Calculations on CrRh$_2$Ir [P4/mmm] with DFT-r2SCAN yield a principal EFG component V$_{zz}$ at the Ir site of -5.35 ×10²¹ V/m², an asymmetry parameter of the electric field gradient at Ir of 0.00, a magnitude of the Ir quadrupole coupling constant of 106 MHz and an Ir NQR frequency ν$_{NQR}$ (highest line) of 52.8 MHz.